Calculated properties

[r2SCAN] r-TiAl2, titanium-site palladium (Pd_Ti), 1 out of 8: substitutional energy = 0.22 eV
[r2SCAN] ordered BaCu2Sn0.5Ge1.5 (No. 115), neutral copper-on-germanium antisite (Cu_Ge) (4-fold site), cell size N_atoms = 30: mean density of states in a window of roughly ±0.4 eV centred on E_F = 0.474 states/eV per atom
[PBEsol] D019 MoCo3 (No. 194), molybdenum-site aluminum (Al_Mo), with 16.7% aluminum: mean density of states in a window of roughly ±0.4 eV centred on E_F = 1.007 states/eV per atom, net spin magnetic moment per cell = 0.000 μB, largest atomic spin magnetic moment = 0.000 μB
[HSE06] barium molybdate (No. 141), molybdenum-site tungsten (W_Mo), 1 out of 8: calculated largest E_g near the Fermi energy = 5.590 eV, calculated ε(lowest unoccupied) − ε(highest occupied) = 5.590 eV [observed: undoped BaMoO4 (scheelite, I41/a): optical gap = 4.5 eV (powder, ball-milled 5 h at 500 rpm, crystallite size 24 nm, UV-Vis absorption)]